| formula | system | theory | remark | result |
|---|---|---|---|---|
| interstitial molecular N2 in low-density amorphous InGaZnO4 (ρ = 5.53 g/cm³) | EF = EC, N2 gas reference | DD-PBE0 | a learned potential made the glass; not checked against measurements; without dispersion | standard deviation of the formation energy across sites adjacent to voids in charge state 0 0.41 eV |
| interstitial H2 molecule in amorphous In-Ga-Zn oxide (In:Ga:Zn = 1:1:2) | EF = EC, H2 gas reference | r2SCAN meta-GGA | a learned potential made the glass; not checked against measurements | site-to-site standard deviation of the formation energy E_f of undissociated H2 beside voids (charge 0) 0.15 eV |
| interstitial H2 molecule in amorphous In-Ga-Zn oxide (In:Ga:Zn = 2:1:1) | EF = EC, H2 gas reference | HSE06 hybrid DFT | a learned potential made the glass; not checked against measurements | site-to-site standard deviation of the formation energy E_f of undissociated H2 beside voids (charge 0) 0.18 eV |
| H2 interstitial in amorphous Ga-Zn oxide with a cation ratio of Ga:Zn = 2:1 | EF = EC, H2 gas reference | HISS | a learned potential made the glass; not checked against measurements | site-to-site standard deviation of the formation energy E_f of undissociated H2 beside voids (charge 0) 0.10 eV |